Computed values

With r2SCAN, we obtain for Al2CaNi3 [P6/mmm] a hyperbolic bandwidth of 0.00 eV and a mean imaginary dielectric constant ε₂ due to interband transitions at wavelengths of 800 to 2500 nm of 43. With r2SCAN, we obtain for In4La5Mg [P4/mmm] an intraband plasma frequency of 2.57 eV, a Fermi-surface rms average of vF of 3.24 ×10⁵ m/s, a product of electrical resistivity ρ and carrier mean free path λ of 29.8 ×10⁻¹⁶ Ω m², a plasma frequency along the direction where it is lowest of 1.97 eV, a maximum Drude plasma frequency of 2.82 eV and a ρ × λ (best axis) of 25.2 ×10⁻¹⁶ Ω m². Calculations on CaGa4PdRh2 [R-3m] with r2SCAN yield a worst-axis ρ0λ of 42.3 ×10⁻¹⁶ Ω m². With r2SCAN, we obtain for Co2RuSc3Sn3 [P-62m] a Sc 3d projected DOS at the Fermi level (states/eV per Sc atom) of 0.51, a Co 3d projected DOS at the Fermi level (states/eV per Co atom) of 0.77, a Ru 4d projected DOS at the Fermi level (states/eV per Ru atom) of 0.65, a Sn 5s projected DOS at the Fermi level (states/eV per Sn atom) of 0.012 and a Sn 5p projected DOS at the Fermi level (states/eV per Sn atom) of 0.30. With r²SCAN+U, we obtain for AgCrF6 [P-1] an average QTAIM charge of Ag of 1.34 e, an average QTAIM charge of Cr of 2.34 e and an average QTAIM charge of F of -0.61 e. With r2SCAN, we obtain for AuFeZr3 [Fmmm] an intraband plasma frequency of 2.07 eV, a Fermi-surface rms average of vF of 1.85 ×10⁵ m/s, a product of electrical resistivity ρ and carrier mean free path λ of 23.9 ×10⁻¹⁶ Ω m², a plasma frequency along the direction where it is lowest of 1.67 eV, a maximum Drude plasma frequency of 2.40 eV and a ρ × λ (best axis) of 19.2 ×10⁻¹⁶ Ω m². Calculations on La3Au2Ga3 [Cmcm] with r2SCAN yield a heat of formation of -0.81 eV/atom. Calculations on Br3ScY [C2/m] with r²SCAN+rVV10 shifted to the HSE06 gap yield a computed absorption onset relative to the band gap of 0.19 eV, a direct absorption onset at α = 10 μm⁻¹ of 1.32 eV, a direct contribution to the absorption coefficient at 589 nm of 36 per μm and an ideal solar cell efficiency for a 0.5 μm thick absorber with direct absorption only of 26.7 %. With r2SCAN, we obtain for Au8Ga2Sc [C2/m] a DOS at the Fermi level of 0.19 per eV per atom. With r2SCAN, we obtain for B2Co3Sr [P6/mmm] a mean imaginary dielectric constant ε₂ due to interband transitions at wavelengths of 800 to 2500 nm of 27. Calculations on CsKS [Pnma] with r²SCAN+rVV10 yield a 5p-projected electron count per Cs site in the occupied bands of 5.9, an occupied Cs 5p band center relative to the valence band maximum of -8.30 eV, a 3p-projected electron count per K site in the occupied bands of 6.0, an occupied K 3p band center relative to the valence band maximum of -13.28 eV, a 3p-projected electron count per S site in the occupied bands of 5.4 and an occupied S 3p band center relative to the valence band maximum of -0.35 eV. Calculations on NbSn [Cmcm] with r2SCAN yield a real part of the dielectric function at 633 nm of 5.5 and an imaginary part of the dielectric function at 633 nm of 24. With r²SCAN shifted to the HSE06 gap, we obtain for O4PaPu [R-3m] a n∞ of 2.43, an electronic contribution to the dielectric constant of 5.91, a 589 nm refractive index of 3.07, a long-wavelength Δn of 0.258, a birefringence at 589 nm of 0.673 and a direct absorption onset at α = 1 μm⁻¹ of 2.04 eV. Calculations on CaCu4Si4Y [P4/mmm] with r2SCAN yield an imaginary part of the dielectric constant due to interband transitions at 0.5 eV of 28, an imaginary part of the dielectric constant due to interband transitions at 0.75 eV of 26, an imaginary part of the dielectric constant due to interband transitions at 1 eV of 25, an imaginary part of the dielectric constant due to interband transitions at 1.25 eV of 16, an imaginary part of the dielectric constant due to interband transitions at 1.5 eV of 13 and an imaginary part of the dielectric constant due to interband transitions at 2 eV of 13. With r²SCAN+U+rVV10, we obtain for CaCl6CrPb [Cc] a magnetic moment per atom of 0.44 μ_B/atom. Calculations on Mg2O6VW [P1] with r²SCAN+U yield a C24 of 3.6 GPa, a C25 of -3.8 GPa, a C26 of 0.8 GPa, a C34 of 6.0 GPa, a C35 of 0.4 GPa and a C36 of -0.1 GPa. Calculations on Ca5Ga2Pd [I4/mcm] with r2SCAN yield a bulk modulus of 36 GPa. With r2SCAN, we obtain for Hf3PSe3 [I4_132] a heat of formation of -1.49 eV/atom. Calculations on AgCuSe [Cm] with r2SCAN yield an electron band mass of 0.29 m_e. Calculations on CoCuF5 [C2/c] with r²SCAN+U yield a heat of formation of -1.99 eV/atom. Calculations on K3Mg2VF9 [P-3m1] with r²SCAN+U yield a magnetic moment per atom of 0.20 μ_B/atom. Calculations on AuIn2Te [R-3m] with r²SCAN+rVV10 yield a ⟨V_Bader⟩(Au) of 27.2 Å3, a ⟨V_Bader⟩(In) of 20.6 Å3 and a ⟨V_Bader⟩(Te) of 34.7 Å3. Calculations on CrTa3Se8 [P-6m2] with r²SCAN+rVV10 yield a magnetic moment per atom of 0.07 μ_B/atom. Calculations on CaO6PbTe [P312] with r²SCAN shifted to the HSE06 gap yield a n∞ of 1.92, an electronic contribution to the dielectric constant of 3.71, a 589 nm refractive index of 1.97, a long-wavelength Δn of 0.102, a birefringence at 589 nm of 0.108 and a Vd of 26. With r2SCAN, we obtain for Ta2Ru5B2As [P4/mbm] an imaginary part of the dielectric constant due to interband transitions at 3 eV of 24 and an imaginary part of the dielectric constant due to interband transitions at 5 eV of 17. With r²SCAN shifted to the HSE06 gap, we obtain for CaO6SiTe [P-31c] a direct absorption onset at α = 1 μm⁻¹ of 5.85 eV, a computed absorption onset relative to the band gap of 0.34 eV, a direct absorption onset at α = 10 μm⁻¹ of 6.24 eV, a direct contribution to the absorption coefficient at 589 nm of 0.00 per μm and an ideal solar cell efficiency for a 0.5 μm thick absorber with direct absorption only of 0.0 %. Calculations on Ag2PdZn9 [P-1] with r2SCAN yield a worst-axis ρ0λ of 13.3 ×10⁻¹⁶ Ω m². Calculations on Br6InKTh [P-31c] with r²SCAN+rVV10 yield a ⟨V_Bader⟩(K) of 22.6 Å3, a ⟨V_Bader⟩(In) of 32.1 Å3, a ⟨V_Bader⟩(Th) of 21.3 Å3 and a ⟨V_Bader⟩(Br) of 43.7 Å3. Calculations on Ti4AlN2 [Cmcm] with r2SCAN yield a DOS at the Fermi level of 0.46 per eV per atom. With r²SCAN+rVV10, we obtain for AgGdTe3Tl [Cmcm] a size of the spin moment per gadolinium atom with spin-orbit interaction included of 7.02 μB. With r2SCAN, we obtain for Nb4Mo3Ir [Pmmm] a N(EF) including spin-orbit coupling of 0.64 per eV per atom. Calculations on Cu3Mg2Pt4 [C2/m] with r2SCAN yield a heat of formation of -0.46 eV/atom.